Relaxed structures from a DFT study of an ordered monolayer of the thiol C11H22S (R-SH → RS* + H*, R = undec-10-enyl, H* on a surface anion) on bare GaN(10-10)

They can include metastable forms, forms that only their symmetry keeps from distorting, and reference structures, such as a clean host or a free molecule. Many lattices were held, and may come from another functional. Learned potentials proposed many of the starting structures, and made any amorphous part.

A slab (22 C, 40 Ga, 44 H, 40 N and 2 S atoms), relaxed in rev-vdW-DF2 with the first 40 atoms held:
148
Lattice="-13.6372 -1.5158 0 -0.3234 -6.0632 0 0 0 42" pbc="T T F"
N -5.444 -6.62 1
N -13.497 -5.104 1
N -2.652 -5.104 1
N -10.705 -3.588 1
N -7.912 -2.072 1
Ga -12.642 -6.679 1.248
Ga -9.85 -5.163 1.248
Ga -7.057 -3.647 1.248
Ga -4.265 -2.131 1.248
Ga -1.473 -0.616 1.248
Ga -4.343 -5.317 1.797
Ga -12.396 -3.802 1.797
Ga -1.551 -3.802 1.797
Ga -9.604 -2.286 1.797
Ga -6.812 -0.77 1.797
N -10.855 -6.64 1.881
N -8.063 -5.125 1.881
N -5.271 -3.609 1.881
N -13.324 -2.093 1.881
N -2.479 -2.093 1.881
N -4.051 -5.856 3.729
N -12.104 -4.341 3.729
N -1.259 -4.341 3.729
N -9.312 -2.825 3.729
N -6.519 -1.309 3.729
Ga -11.179 -6.043 3.779
Ga -0.334 -6.043 3.779
Ga -8.387 -4.527 3.779
Ga -5.595 -3.012 3.779
Ga -2.803 -1.496 3.779
N -12.261 -7.38 4.649
Ga -5.745 -6.065 4.622
N -9.469 -5.864 4.649
Ga -2.953 -4.549 4.622
N -6.677 -4.348 4.649
Ga -11.006 -3.033 4.622
Ga -0.161 -3.033 4.622
N -3.885 -2.832 4.649
Ga -8.214 -1.517 4.622
N -1.093 -1.316 4.649
Ga -12.558 -6.83 6.52
N -5.45 -6.614 6.511
Ga -9.776 -5.292 6.514
N -13.492 -5.112 6.486
N -2.652 -5.096 6.49
Ga -6.976 -3.798 6.527
N -10.717 -3.578 6.502
Ga -4.189 -2.267 6.522
N -7.91 -2.079 6.488
Ga -1.4 -0.748 6.51
N -10.86 -6.604 7.439
Ga -4.352 -5.281 7.399
N -8.089 -5.11 7.439
Ga -12.423 -3.8 7.418
Ga -1.553 -3.772 7.395
N -5.279 -3.576 7.436
Ga -9.603 -2.256 7.404
N -13.345 -2.082 7.431
N -2.482 -2.056 7.439
Ga -6.841 -0.765 7.428
N -1.238 -4.35 9.24
Ga -13.928 -7.563 9.301
Ga -11.19 -6.083 9.33
N -4.01 -5.868 9.323
Ga -8.341 -4.53 9.326
N -12.13 -4.376 9.323
N -9.292 -2.831 9.268
Ga -2.813 -1.539 9.325
N -6.533 -1.342 9.311
Ga -5.568 -3.038 9.372
Ga -11.071 -2.912 9.924
Ga -5.814 -5.951 9.959
Ga -2.983 -4.389 10.011
N -12.261 -7.388 10.177
N -9.457 -5.878 10.181
N -6.665 -4.355 10.164
N -3.882 -2.807 10.224
N -1.072 -1.324 10.181
Ga -0.185 -3.073 10.293
Ga -8.207 -1.557 10.307
H -1.236 -1.011 11.15
H -9.594 -5.597 11.164
H -6.244 -6.333 12.232
H -5.894 -2.811 12.182
S -0.493 -3.95 12.351
H -12.674 -2.751 12.399
S -8.252 -2.225 12.45
C -6.48 -2.255 12.93
H -3.796 -1.238 13.131
H -1.322 -1.818 13.237
C -5.935 -0.856 13.183
H -11.59 -7.042 13.291
H -4.349 -4.816 13.425
C -12.777 -3.238 13.389
H -11.947 -3.965 13.474
C -0.463 -2.479 13.454
H -6.974 -6.358 13.813
C -4.551 -0.829 13.83
H -6.448 -2.84 13.865
H -10.055 -5.161 14.138
C -4.487 -5.486 14.297
C -11.31 -1.403 14.312
H -13.794 -7.512 14.393
H -10.468 -2.116 14.379
H -0.622 -2.886 14.465
C -12.628 -2.161 14.468
H -2.36 -5.782 14.586
H -4.559 -1.509 14.703
H -5.335 -5.062 14.872
H -8.489 -3.372 14.988
H -2.825 -3.345 14.965
C -10.091 -5.621 15.146
H -9.27 -6.362 15.156
C -3.238 -5.456 15.175
C -11.425 -6.347 15.331
H -12.255 -5.616 15.254
H -12.691 -2.62 15.473
C -2.966 -4.079 15.781
H -7.005 -1.375 15.812
H -3.352 -6.196 15.991
H -7.666 -4.542 16.036
C -8.501 -3.817 16.001
C -9.828 -4.549 16.203
H -0.862 -4.438 16.171
H -10.655 -3.811 16.187
H -3.862 -3.744 16.338
H -11.483 -6.76 16.357
H -1.292 -1.953 16.462
C -1.752 -4.059 16.711
C -7.013 -1.919 16.765
C -8.252 -2.715 17.044
H -9.126 -2.033 17.041
H -9.848 -5.012 17.21
C -1.447 -2.675 17.285
H -5.068 -1.243 17.288
H -1.915 -4.774 17.541
C -5.943 -1.839 17.561
H -12.972 -4.567 17.65
H -2.325 -2.307 17.85
H -8.197 -3.158 18.055
H -11.525 -2.652 18.124
C -0.212 -2.665 18.2
H -5.905 -2.363 18.521
C -12.374 -2.186 18.634
C -13.544 -2.819 18.749
H -12.539 -7.252 19.049
H -0.395 -3.369 19.036
H -0.734 -0.804 19.273

A slab (22 C, 40 Ga, 44 H, 40 N and 2 S atoms), relaxed in rev-vdW-DF2 with the first 40 atoms held:
148
Lattice="-13.6372 -1.5158 0 -0.3234 -6.0632 0 0 0 42" pbc="T T F"
N -5.444 -6.62 1
N -13.497 -5.104 1
N -2.652 -5.104 1
N -10.705 -3.588 1
N -7.912 -2.072 1
Ga -12.642 -6.679 1.248
Ga -9.85 -5.163 1.248
Ga -7.057 -3.647 1.248
Ga -4.265 -2.131 1.248
Ga -1.473 -0.616 1.248
Ga -4.343 -5.317 1.797
Ga -12.396 -3.802 1.797
Ga -1.551 -3.802 1.797
Ga -9.604 -2.286 1.797
Ga -6.812 -0.77 1.797
N -10.855 -6.64 1.881
N -8.063 -5.125 1.881
N -5.271 -3.609 1.881
N -13.324 -2.093 1.881
N -2.479 -2.093 1.881
N -4.051 -5.856 3.729
N -12.104 -4.341 3.729
N -1.259 -4.341 3.729
N -9.312 -2.825 3.729
N -6.519 -1.309 3.729
Ga -11.179 -6.043 3.779
Ga -0.334 -6.043 3.779
Ga -8.387 -4.527 3.779
Ga -5.595 -3.012 3.779
Ga -2.803 -1.496 3.779
N -12.261 -7.38 4.649
Ga -5.745 -6.065 4.622
N -9.469 -5.864 4.649
Ga -2.953 -4.549 4.622
N -6.677 -4.348 4.649
Ga -11.006 -3.033 4.622
Ga -0.161 -3.033 4.622
N -3.885 -2.832 4.649
Ga -8.214 -1.517 4.622
N -1.093 -1.316 4.649
Ga -12.572 -6.812 6.509
N -5.45 -6.613 6.483
Ga -9.762 -5.318 6.526
N -13.516 -5.105 6.491
N -2.638 -5.099 6.492
Ga -6.984 -3.783 6.528
N -10.701 -3.6 6.481
Ga -4.191 -2.263 6.511
N -7.912 -2.06 6.528
Ga -1.396 -0.758 6.516
Ga -7.131 -6.786 7.432
N -10.872 -6.647 7.421
Ga -4.352 -5.285 7.377
Ga -12.414 -3.778 7.374
N -5.278 -3.564 7.439
Ga -9.626 -2.3 7.427
N -13.336 -2.051 7.443
N -2.49 -2.088 7.424
N -8.077 -5.087 7.456
Ga -1.56 -3.793 7.453
N -4.031 -5.878 9.178
N -12.106 -4.382 9.177
Ga -11.131 -6.062 9.278
Ga -5.623 -3.045 9.323
Ga -2.741 -1.502 9.284
Ga -0.044 -0.015 9.332
Ga -8.349 -4.565 9.412
N -1.254 -4.34 9.406
N -9.338 -2.867 9.351
N -6.465 -1.288 9.367
Ga -8.279 -1.4 9.973
Ga -0.159 -2.88 10.126
N -9.484 -5.877 10.196
Ga -5.711 -5.892 10.155
Ga -3.006 -4.604 10.223
N -6.672 -4.307 10.243
Ga -11.068 -3.111 10.212
N -3.862 -2.845 10.164
N -11.921 -1.346 10.166
N -1.111 -1.294 10.218
H -12.395 -7.088 11.132
H -4.02 -2.519 11.127
S -3.929 -5.657 12.143
S -11.876 -4.17 12.139
H -10.376 -1.637 12.432
H -2.61 -3.061 12.66
H -5.084 -3.614 12.794
H -12.796 -2.084 13.007
C -4.317 -4.254 13.265
C -11.992 -2.773 13.321
H -9.442 -5.842 13.377
C -10.636 -2.072 13.418
C -3.03 -3.494 13.59
H -9.856 -2.826 13.631
H -1.594 -1.168 13.79
H -2.272 -4.214 13.949
H -4.762 -4.688 14.176
H -11.719 -6.299 14.277
H -12.287 -3.199 14.294
H -3.979 -1.671 14.291
C -9.561 -6.272 14.391
H -7.969 -3.964 14.391
C -10.896 -7.016 14.455
H -8.731 -6.995 14.524
C -3.182 -2.368 14.615
C -1.867 -1.599 14.772
H -0.663 -5.34 14.957
H -1.062 -2.315 15.032
H -10.267 -4.442 15.294
C -9.441 -5.166 15.435
C -8.105 -4.422 15.391
H -7.277 -5.149 15.503
H -6.495 -2.159 15.452
H -10.729 -1.368 15.47
H -3.046 -5.843 15.58
H -3.502 -2.782 15.591
C -1.909 -0.491 15.824
C -0.91 -5.794 15.937
H -12.975 -5.057 16.074
H -13.409 -1.964 16.147
H -9.59 -5.589 16.448
H -8.827 -2.63 16.358
H -5.402 -6.33 16.48
C -7.992 -3.349 16.473
C -6.668 -2.585 16.46
H -5.832 -3.284 16.651
H -1.723 -3.988 16.818
H -2.174 -0.924 16.807
C -0.902 -4.705 17.011
C -13.21 -5.468 17.076
H -11.629 -3.136 17.093
H -7.826 -6.852 17.303
H -12.393 -6.175 17.313
H -8.131 -3.819 17.466
C -6.638 -1.455 17.499
C -5.379 -0.643 17.468
H -0.41 -2.131 17.874
H -1.116 -5.159 17.998
C -13.198 -4.324 18.1
C -11.919 -3.543 18.073
H -4.039 -5.807 18.435
C -4.942 -6.414 18.527
H -6.789 -1.87 18.512
H -10.188 -2.758 19.018
H -13.375 -4.721 19.116
C -11.113 -3.33 19.117
H -4.877 -0.709 19.528
H -11.351 -3.721 20.11
